Calculated properties

SrLuZn2Si2 in P-3m1 / HSE12s / calculated band gap: 0.00 eV
Ga2Al2P3As in P3m1, on the lattice of Ga2Al2P3Sb / PET-OMAD-S (machine-learned potential) (remark: without LO-TO splitting) / ω_max(Γ): 405 1/cm
ordered Sc0.4Ga0.6N in Imm2 / GGA-PBEsol / formation enthalpy: -0.98 eV per atom
Ti-Mo-Nb-Ru compound Ti2MoNbRu4 in P4/mmm / GGA-PBEsol / mean density of states in a window of roughly ±0.2 eV centred on EF: 1.078 states/eV per atom / shear modulus (VRH average): 75.45 GPa / VRH-averaged elastic modulus E: 205.8 GPa / elastic tensor component C11: 360.0 GPa / elastic tensor component C12: 191.7 GPa / elastic tensor component C13: 221.4 GPa
H2SO4 in C2/c, at 1.5 GPa / HSE06+D3(BJ) / calculated lowest direct band-gap energy E_dir: 9.000 eV
titanium manganese telluride TiMnTe4 in P-3m1 / HSE06 hybrid DFT / mean density of states in a window of roughly ±0.2 eV centred on EF: 0.382 states/eV per atom / spin polarization near the Fermi level: 70.20 % / maximum site-projected spin moment: 3.984 μB
ordered NaInS1.5Te0.5 in C2 / TASK / orientationally averaged effective hole mass (harmonic average): 0.861 m0
Ta-Rh-Ag-Cu compound TaRhAgCu in F-43m, at the lattice parameters of TaRhCoCu / r2SCAN meta-GGA / mean nearest-neighbour (NN) spacing: 2.581 angstrom / mean bond length between the Ag site and its 8 nearest neighbours: 2.581 angstrom
WVS2Se2 in Cm, at the lattice parameters of MoWS2Se2 / r²SCAN+rVV10 / mean nearest-neighbour (NN) spacing: 2.400 angstrom / mean bond length between the V site and its 6 nearest neighbours: 2.420 angstrom
Nb-Ru-Rh-Al compound NbRuRhAl in I-4m2, at the lattice parameters of NbRuNiAl / GGA-PBEsol / mean density of states in a window of roughly ±0.2 eV centred on EF: 0.357 states/eV per atom / ⟨vF⟩: 5.709 10⁵ m/s
Ru5Ni in P-6m2 / PET-OMat-S (machine-learned potential) / shear modulus (VRH average): 148.5 GPa / VRH-averaged elastic modulus E: 377.3 GPa / elastic tensor component C11: 488.5 GPa / elastic tensor component C12: 165.9 GPa / elastic tensor component C13: 159.2 GPa / elastic tensor component C33: 516.5 GPa
Ta2SiP in P4mm / GGA-PBEsol / intrinsic resistivity at 300 K: 25.6 micro-ohm cm